When the CdSe–ZnTe heterointerface, strained to CdSe (001) is calculated with HSE06 + spin-orbit coupling, the electron barrier from the first layer into the second is 1.344 eV, the hole barrier from the first layer into the second is -0.781 eV, the computed first layer's gap is 1.387 eV and the computed second layer's gap is 1.951 eV. In experiments on the interface of ZnTe with CdSe, the conduction band offset is 1.35 eV (ZnTe's edge is the higher, film) and the valence band offset is 0.7 eV (ZnTe's edge is the higher, derived from conduction offset and gaps).
When YAs on top of β-Ga₂O₃(001) is calculated with r2SCAN, the interface energy is -1.31 J/m².
We ran HSE06 + spin-orbit coupling on the Zn₀.₁₂₅Mg₀.₈₇₅S₀.₂₅Te₀.₇₅–Zn₀.₅Mg₀.₅Se₀.₁₂₅Te₀.₈₇₅ heterointerface, strained to CdSe (110) and found that its electron barrier from the first layer into the second is 0.223 eV, its hole barrier from the first layer into the second is -0.337 eV, its computed first layer's gap is 2.518 eV and its computed second layer's gap is 2.405 eV.
When the HfB₂(10-11)/AlAs(110) interface is calculated with r2SCAN+rVV10 with HSE06 band edges (remark: this method failed a lab check: a barrier's change between two metals on one substrate), the electron barrier is 0.71 eV and the hole barrier is 1.27 eV.
When ZrOS(100) deposited on CrN(100) is calculated with r2SCAN+rVV10, the work of separation is 1.97 J/m², the shortest distance across is 2.08 Å and the interface dipole is 0.00 eV.
We ran r2SCAN on Ca₅Si₃ on top of Si(100), with Pt segregation and found that its interface energy is -0.03 J/m².
When NiSi₂ on top of Si(100), with Mg segregation is calculated with r2SCAN, the interface energy is 0.44 J/m².
When the La₀.₅Bi₀.₅InO₃–SrZrO₃ heterointerface, strained to SrZrO₃ (001) is calculated with a dielectric-dependent hybrid + spin-orbit coupling, the hole barrier from the first layer into the second is 0.994 eV, the computed first layer's gap is 3.989 eV and the computed second layer's gap is 5.925 eV.